At the PBE+D3(BJ) level, Te (Pm-3m, no. 221) (remark: doubtful) shows a relative energy E_rel (reference: C2/m structure) of -0.02 meV/atom. According to PET-OMAD-S (machine-learned potential), WP2 (Pa-3, no. 205) has a relative energy E_rel (reference: C2/m structure) of 846.3 meV/atom. At the GGA-PBE level, Ta2S5 (Pbam, no. 55) shows a relative energy E_rel (reference: C2/m structure) of 13.74 meV/atom. According to MACE-MPA-0 (machine-learned potential), Se (P3_121, no. 152) (remark: doubtful: it includes the strain energy of another functional's geometry) has a relative energy E_rel (reference: C2/m structure) of -103.9 meV/atom. According to r²SCAN, LiAsSe2 (Cc) (remark: doubtful: it includes the strain energy of another functional's geometry) has a relative energy E_rel (reference: C2/m structure) of -16.88 meV/atom. According to GGA-PBEsol, cubic perovskite SrRuO3 (remark: not the ground state; doubtful: it includes the strain energy of another functional's geometry) has a relative energy E_rel (reference: C2/m structure) of 6.05 meV/atom. At the GGA-PBEsol level, bridgmanite (MgSiO3) shows a relative energy E_rel (reference: C2/m structure) of -55.05 meV/atom. According to PET-OMat-S (machine-learned potential), InGa (R-3m, no. 166) has a relative energy E_rel (reference: C2/m structure) of -0.15 meV/atom.